DFT results

At the LDA level, an AlAg4Au5(110) slab (P4/mmm) (4.2 Å film) shows a density of states within about 0.2 eV of the Fermi energy of 0.362 states/eV per atom.